First-principles data

TiN (100), bare, reaction [C2H6N]* + Ru(EtCp)2 → EtCp* + [C2H6N]Ru(EtCp) (Ru(EtCp)2 = bis(ethylcyclopentadienyl)ruthenium) at a full inhibitor layer of bis(dimethylamino)dimethylsilane (bound by SiMe2(NMe2)2 → SiC4H12N* + C2H6N*; 1.1 per nm²), less one molecule per cell,, surface cell area 1.78 nm², p = 10 Pa / transition-state theory on r2SCAN+rVV10 (remark: not checked against measurements; from a constrained structure, not a true saddle; the separated products may be too high; with estimated vibrations) / log10 of the net turnover frequency in s⁻¹ at 150 °C, neglecting competing reactions: -25.4 / log10 of the net turnover frequency in s⁻¹ at 250 °C, neglecting competing reactions: -19.9 / log10 of the net turnover frequency in s⁻¹ at 350 °C, neglecting competing reactions: -16.2
Ge(100)-(2×1), with one H on each dimer atom, reaction Ge2H6 → GeH2(GeH3)* + H*, 1.28 nm² cell, gas at 10 Pa / transition-state theory on r2SCAN+rVV10 (remark: this method missed its lab check on sticking probabilities; with estimated vibrations) / log10 of the net turnover frequency in s⁻¹ at 150 °C, neglecting competing reactions: -17.8 / log10 of the net turnover frequency in s⁻¹ at 250 °C, neglecting competing reactions: -14.1 / log10 of the net turnover frequency in s⁻¹ at 350 °C, neglecting competing reactions: -11.6 / log10 of the net turnover frequency in s⁻¹ at 450 °C, neglecting competing reactions: -9.8